Simulation summary

OH-terminated α-cristobalite SiO2(101) with 4.9 single Si-OH groups per nm², band of the O-H stretch of weakly hydrogen-bonded OH bonded to Si (the lower in wavenumber of 2 such; one mode per cell) at the reacting site after the step O-H* + MoOCl4 → O-MoOCl3* + HCl, cell area 1.6 nm² / r2SCAN+rVV10 (remark: the product may have lower forms) / mean length of the stretching bonds: 0.967 Å / Cartesian force constant between the bond's two atoms (along the bond): 46.2 eV/Å² / hydrogen-bond length from H to Cl: 2.28 Å
amorphous HfO2 surface with 6.7 OH groups per nm², band of the O-H stretch of OH bonded to Hf (one mode per cell), cell area 1.2 nm² / DFT (PBEsol) (remark: one small patch, and a learned potential made the glass) / mean length of the stretching bonds: 0.969 Å